Simulation summary

| crystal | theory | result |
|---|---|---|
| MoS2/PbFI bilayer | HSE06 with r²SCAN's spin-orbit shift | theoretical E_g(PbFI) 2.77 eV; theoretical E_g(MoS2) 2.07 eV |
| InOCl/WTeSe bilayer | HSE06 with r²SCAN's spin-orbit shift | theoretical E_g(WTeSe) 1.49 eV; theoretical E_g(InOCl) 4.25 eV |
| GaTe on WSeS | HSE06 with r²SCAN's spin-orbit shift | theoretical E_g(WSeS) 1.90 eV; theoretical E_g(GaTe) 2.11 eV |
| MoxW1−xSe2 (x = 0.5)/SnS bilayer | HSE06 with r²SCAN's spin-orbit shift | theoretical E_g(SnS) 2.13 eV; theoretical E_g(Mo0.5W0.5Se2) 1.76 eV |
| PtTeSe/MoTeSe bilayer | HSE06 with r²SCAN's spin-orbit shift | theoretical E_g(MoTeSe) 1.59 eV; theoretical E_g(PtTeSe) 1.13 eV |
| PtTeSe on WSe2 | HSE06 with r²SCAN's spin-orbit shift | theoretical E_g(WSe2) 1.72 eV; theoretical E_g(PtTeSe) 1.13 eV |
| MoTeSe/MoTeS bilayer | HSE06 with r²SCAN's spin-orbit shift | theoretical E_g(MoTeS) 1.49 eV; theoretical E_g(MoTeSe) 1.59 eV |
| MoSi2N4/BiOI bilayer | HSE06 with r²SCAN's spin-orbit shift | theoretical E_g(BiOI) 2.01 eV; theoretical E_g(MoSi2N4) 2.40 eV |